According to r2SCAN with HSE06 band edges, gold in an interstitial position in wurtzite zinc monoxide (atoms exchanged with reservoirs of the pure elements) (remark: a lower state may be missing; not checked against measurements) has a formation energy with Fermi level in mid gap of 3.26 eV and a most stable charge with Fermi level in mid gap of 1 e. According to r2SCAN with HSE06 band edges, interstitial C in alpha-quartz SiO2 (P3221) (with the pure elements as reservoirs) (remark: a lower state may be missing; not checked against measurements) has a formation energy with Fermi level in mid gap of 4.91 eV and a most stable charge with Fermi level in mid gap of 0.00 e. According to rev-vdW-DF2 with HSE06 band edges, interstitial Cu in CuAu-ordered GaAlAs2 (P-4m2) (an ordered alloy, with the pure elements as reservoirs) (remark: a lower state may be missing; not checked against measurements) has a formation energy with Fermi level in mid gap of 1.50 eV and a most stable charge with Fermi level in mid gap of 1 e. At the rev-vdW-DF2 with HSE06 band edges level, Cr on Ge's site in alpha-GeTe (R3m) (with the pure elements as reservoirs) (remark: not checked against measurements) shows a formation energy with Fermi level in mid gap of 0.68 eV and a most stable charge with Fermi level in mid gap of 0.00 e. At the rev-vdW-DF2 with HSE06 band edges level, Mg on Sr's site in cubic SrTiO3 (Pm-3m) (with the pure elements as reservoirs) (remark: not checked against measurements) shows a formation energy with Fermi level in mid gap of 2.44 eV and a most stable charge with Fermi level in mid gap of 0.00 e. According to rev-vdW-DF2 with HSE06 band edges, a carbon-for-arsenic substitution in α-diarsenic tritelluride (at the 4i position with 3 Te nearest neighbours, average bond length 2.67 Å, with elemental reservoirs) (remark: a lower state may be missing; not checked against measurements) has a formation energy with Fermi level in mid gap of 3.55 eV and a most stable charge with Fermi level in mid gap of 1 e. According to rev-vdW-DF2 with HSE06 band edges, an arsenic-for-silicon substitution in zinc blende carborundum (atoms exchanged with reservoirs of the pure elements) (remark: not checked against measurements) has a formation energy with Fermi level in mid gap of 1.85 eV and a most stable charge with Fermi level in mid gap of 1 e. According to DFT-HSE06, a gadolinium-for-hafnium substitution in monoclinic hafnium(IV) oxide (P2₁/c) (atoms exchanged with reservoirs of the pure elements) (remark: a hybrid suits this metal reservoir poorly; the guest's 4f shell is frozen; not checked against measurements) has a formation energy with Fermi level in mid gap of 1.41 eV, a most stable charge with Fermi level in mid gap of -1 e, a formation energy with Fermi level at valence band top (charge +1) of 2.67 eV and a formation energy with Fermi level at valence band top (charge -1) of 4.25 eV. At the r2SCAN with HSE06 band edges level, a hafnium-for-niobium substitution in B-diniobium pentoxide (C2/c) (atoms exchanged with reservoirs of the pure elements) (remark: not checked against measurements) shows a formation energy with Fermi level in mid gap of -0.85 eV and a most stable charge with Fermi level in mid gap of -1 e. According to rev-vdW-DF2 with HSE06 band edges, a substitutional gadolinium atom in cubic diamond (carbon) (atoms exchanged with reservoirs of the pure elements) (remark: not converged with the cell's size; the guest's 4f shell is frozen; not checked against measurements) has a formation energy with Fermi level in mid gap of 17.00 eV and a most stable charge with Fermi level in mid gap of -1 e. According to DFT-HSE06, carbon in an interstitial position in FeSi-type ruthenium monosilicide (atoms exchanged with reservoirs of the pure elements) (remark: an unsure finite-size correction; a lower state may be missing; not checked against measurements) has a formation energy with Fermi level in mid gap of 4.39 eV, a most stable charge with Fermi level in mid gap of 0.00 e, a formation energy with Fermi level at valence band top (charge +2) of 3.95 eV and a formation energy with Fermi level at valence band top (charge 0) of 4.39 eV. At the r2SCAN with HSE06 band edges level, a zirconium-for-lead substitution in macedonite (lead(II) titanate) (atoms exchanged with reservoirs of the pure elements) (remark: not checked against measurements) shows a formation energy with Fermi level in mid gap of -5.42 eV and a most stable charge with Fermi level in mid gap of 2 e. At the rev-vdW-DF2 with HSE06 band edges level, cobalt in an interstitial position in 3R-moly disulfide (atoms exchanged with reservoirs of the pure elements) (remark: a lower state may be missing; not checked against measurements) shows a formation energy with Fermi level in mid gap of 1.03 eV and a most stable charge with Fermi level in mid gap of -1 e. At the DFT-HSE06 level, a phosphorus-for-silicon substitution in sinoite (disilicon dinitride oxide) (atoms exchanged with reservoirs of the pure elements) (remark: not checked against measurements) shows a formation energy with Fermi level in mid gap of 2.93 eV, a most stable charge with Fermi level in mid gap of 1 e, a formation energy with Fermi level at valence band top (charge +1) of -0.36 eV and a formation energy with Fermi level at valence band top (charge -1) of 9.01 eV. According to r2SCAN+rVV10 with HSE06 band edges, tungsten in an interstitial position in α-tin(II) oxide (atoms exchanged with reservoirs of the pure elements) (remark: an unsure finite-size correction; a lower state may be missing; not checked against measurements) has a formation energy with Fermi level in mid gap of 4.13 eV and a most stable charge with Fermi level in mid gap of 1 e. According to rev-vdW-DF2 with HSE06 band edges, Ta on Dy's site in Dy2O3 (Ia-3) (on the 24d site with 6 O neighbours at a mean 2.28 Å, with the pure elements as reservoirs) (remark: the guest's 4f shell is frozen; not checked against measurements) has a formation energy with Fermi level in mid gap of 0.63 eV and a most stable charge with Fermi level in mid gap of 2 e.